compound	symmetry	theory	ε_1 at 633 nm	ε″(633 nm)
EuCuIn4	Cmcm	DFT-r2SCAN	-17	26
Ba3Nb2O7	Cmmm	r2SCAN+rVV10	-0.45	1.0
Y4Au3Sn	Pmm2	DFT-r2SCAN	-3.0	12
TiCr5	Cmmm	DFT-r2SCAN	5.9	27
YScP2	P4/mmm	DFT-r2SCAN	8.2	12
Y3InO	C2/c	DFT-r2SCAN	0.40	14
ScMgAg3	Cmcm	DFT-r2SCAN	-5.8	12
HfZrFeNi	F-43m	DFT-r2SCAN	3.0	18
ScW6Mo5	Immm	DFT-r2SCAN	-1.3	26
Ca2GaN	P2_1/m	DFT-r2SCAN	3.2	3.8
Ca2Cu3ZnP4	P-4m2	DFT-r2SCAN	8.9	6.1
La2Ag4Zn3Al	P-4m2	DFT-r2SCAN	-10	13
CaMgPtIn	Amm2	DFT-r2SCAN	-5.3	11
AgAu14Sn	P4/mmm	DFT-r2SCAN	-12	6.5
Sr2Pd4CuGa3	P-4m2	DFT-r2SCAN	-9.4	11
BaRh2GaP	I4mm	DFT-r2SCAN	0.14	14
Fe3Rh4Zn	R-3m	DFT-r2SCAN	3.7	30
PtTe5	Cmmm	r2SCAN+rVV10	-8.8	26
ZrPdIn2	Cmcm	DFT-r2SCAN	4.1	20
Sr2MgPt7P3	I-4m2	DFT-r2SCAN	-3.9	17
Ni4Zn8In	I4/mmm	DFT-r2SCAN	-1.9	16
Cu2AuAlSe4	I-42m	DFT-r2SCAN	0.23	0.73
Pd12In3Ga	P4/mmm	DFT-r2SCAN	-12	31
Ca8As5P	I-4	r2SCAN+rVV10	5.0	0.34